F1 La1 S2 Sr1 in P4/nmm, no. 129
functional: DFT-r2SCAN
distance to the next valence band: 0.00 eV

MnFeZn2 in Cmmm
functional: DFT-r2SCAN
unscreened plasma energy of free electrons: 5.89 eV
least unscreened plasma energy over polarisations: 5.31 eV
lowest plasmon: 14.79 eV
plasmonic quality −ε1/ε2 at 633 nm: 0.32
sunlight absorbed by an opaque piece: 37 %
daylight through a 10 nm film: 32 %

KNaSe$_3$ in Cmc2$_1$, No. 36
functional: r2SCAN+rVV10
field gradient Vzz (K): 0.77 ×10²¹ V/m²
field gradient's asymmetry (K): 0.93
quadrupole coupling size (K): 1.12 MHz
highest NQR line (K): 0.638 MHz
field gradient Vzz (Na): -0.41 ×10²¹ V/m²
field gradient's asymmetry (Na): 1

Cs$_2$FeF$_5$ in P4/mmm, No. 123
functional: DFT-HSE06
sizes of the largest moments within atomic spheres (Fe): 4.09 μB
sizes of the largest moments within atomic spheres (F): 0.10 μB

C$_{13}$H$_8$BrNOS in P2$_1$, No. 4
functional: r2SCAN+rVV10
mean electron effective mass: 34.00 m_e

AgNiPdF$_6$ in P4$_2$nm, No. 102
functional: r2SCAN+U
states at the Fermi level: 0.18 per eV per atom

Li4Co3OF11 in P1
functional: r2SCAN+U shifted to the HSE06 gap
onset of direct absorption at 1 per μm: 3.36 eV
calculated onset above band gap: 0.01 eV
onset of direct absorption at 10 per μm: 3.61 eV
direct absorption at 589 nm: 0.00 per μm
efficiency of an ideal solar cell 0.5 μm thick by direct absorption: 1.8 %

SrCuAs in I4$_1$md, No. 109
functional: DFT-r2SCAN
hole mass (in the ab plane): 0.58 m_e
hole mass (along c): 0.35 m_e

SrPaCl6 in C2/m
functional: r2SCAN+rVV10
nearest neighbours (Pa–Cl): 2.64 Å
nearest neighbours (Sr–Cl): 2.87 Å

CrMn$_2$AlC in P4/mmm, No. 123
functional: DFT-r2SCAN
mean Bader basin volume (Cr): 12.2 Å³
mean Bader basin volume (Mn): 12.3 Å³
mean Bader basin volume (Al): 13.5 Å³
mean Bader basin volume (C): 10.1 Å³

C12H24Br2FeN24O6 in P-1
functional: r2SCAN+rVV10
elastic constant (C24): 4.4 GPa
elastic constant (C25): -1.5 GPa
elastic constant (C26): 14.1 GPa
elastic constant (C34): -1.2 GPa
elastic constant (C35): -22.7 GPa
elastic constant (C36): -3.8 GPa

Ac2SeF4 in R-3m
functional: DFT-r2SCAN
mean Bader basin volume (Ac): 21.3 Å³
mean Bader basin volume (Se): 35.0 Å³
mean Bader basin volume (F): 13.0 Å³

Ba$_3$SrCa$_3$ in P6/mmm, No. 191
functional: DFT-r2SCAN
net magnetic moment: 0.02 μB/atom

La4GeBiTe2 in P2/m
functional: r2SCAN+rVV10
unscreened plasma energy of free electrons: 3.03 eV
least unscreened plasma energy over polarisations: 2.96 eV
lowest plasmon: 0.83 eV
width of clear window above plasmon: 0.14 eV
sunlight absorbed by an opaque piece: 65 %
daylight through a 10 nm film: 45 %

Sc$_2$MgCu$_3$ in P$\bar{3}$m1, No. 164
functional: DFT-r2SCAN
field gradient Vzz (Mg): 0.09 ×10²¹ V/m²
field gradient's asymmetry (Mg): 0.00
quadrupole coupling size (Mg): 0.448 MHz
highest NQR line (Mg): 0.135 MHz

Cs$_2$Pb(TeO$_3$)$_2$ in R$\bar{3}$m, No. 166
functional: DFT-HSE06
calculated band gap: 3.88 eV